DFT results

crystal  space group  theory  remark  result
Cd7(HPO4)2(PO4)2(SeO3)2  P21/c  r2SCAN meta-GGA  -  calculated smallest direct band-gap energy Eg,dir 3.51 eV
LaCoAl3  Pnma  r2SCAN meta-GGA  -  magnetic moment per atom 0.00 μB per atom
Cs2KSc3F12  R-3m  r2SCAN meta-GGA  -  conduction-band effective mass parallel to the ab plane 3.4 m_0
Ho8CoGa3  P63mc  r2SCAN meta-GGA  -  mean atoms-in-molecules (AIM) basin volume for Ho 20.0 Å³; mean atoms-in-molecules (AIM) basin volume for Co 29.2 Å³; mean atoms-in-molecules (AIM) basin volume for Ga 34.0 Å³
SrLuAgS3  C2/m  r2SCAN meta-GGA  -  heat of formation -1.84 eV/atom
MnPd5Ge  P4/mmm  r2SCAN meta-GGA  -  largest local spin moment inside an integration sphere 4.21 μ_B
TmMn6Ge6  P6/mmm  r2SCAN meta-GGA  -  5d-projected electron count per Tm site in the occupied bands 2.5; occupied Tm 5d band center relative to the Fermi level -3.22 eV; 3d-projected electron count per Mn site in the occupied bands 5.9; occupied Mn 3d band center relative to the Fermi level -2.08 eV; 4s-projected electron count per Ge site in the occupied bands 1.4; occupied Ge 4s band center relative to the Fermi level -8.99 eV
Ti3TeO8  P1  r2SCAN meta-GGA  -  B/G 0.62; vl 2.98 km/s; transverse wave speed cT 2.13 km/s; mean sound velocity vm 2.31 km/s; ΘD 261 K; glass limit of κ_lat 0.58 W/(m K)
Sr2CoZrO6  Fm-3m  r2SCAN+U  -  size of the Co NMR quadrupolar coupling CQ 146 MHz; highest ν_NQR(Co) 31.2 MHz; zirconium electric field gradient (Vzz) -0.061 ×10²¹ V/m²; asymmetry parameter η of the Zr EFG tensor 0.17; size of the Zr NMR quadrupolar coupling CQ 0.259 MHz; highest ν_NQR(Zr) 0.077 MHz
TmYCr2O8  F222  r2SCAN+U shifted to the HSE06 gap  4f levels left out  calculated absorption threshold measured from the band-gap energy 0.38 eV; photon energy at which the direct absorption coefficient reaches 10 μm⁻¹ 2.34 eV; direct-transition absorption coefficient α(589 nm) 0.00 per μm; ideal solar cell efficiency for a 0.5 μm thick absorber with direct absorption only 9.2 %
Ti4CBi2  I4/mmm  r2SCAN meta-GGA  -  mean atoms-in-molecules (AIM) basin volume for Ti 11.9 Å³; mean atoms-in-molecules (AIM) basin volume for C 13.4 Å³; mean atoms-in-molecules (AIM) basin volume for Bi 34.8 Å³
Sr2GaGe3  Cm  r2SCAN meta-GGA  -  C44 57.0 GPa; C55 41.2 GPa; C66 24.7 GPa; C15 -19.8 GPa; C25 4.4 GPa; C35 -7.3 GPa
C5H6N2NiO6  P-1  r2SCAN+U+rVV10  -  electron effective mass me* at 4° to [11−1] 1.9 m_0; electron effective mass me* at 4° to [111] 3.0 m_0; electron effective mass me* at 7° to [1−10] 48 m_0
LuCr4Am3O12  Pm  r2SCAN+U  -  mh* along b 6.0 m_0; hole effective mass along [100] 6.0 m_0
La2Pd3SnGe4  P-4m2  r2SCAN meta-GGA  -  ε′(633 nm) 0.83; ε2 at 633 nm 24
Ti4CrIn3  P4/mmm  r2SCAN meta-GGA  -  3d-projected electron count per Ti site in the occupied bands 2.9; occupied Ti 3d band center relative to the Fermi level -1.48 eV; 3d-projected electron count per Cr site in the occupied bands 5.3; occupied Cr 3d band center relative to the Fermi level -1.55 eV; 5s-projected electron count per In site in the occupied bands 1.1; occupied In 5s band center relative to the Fermi level -6.33 eV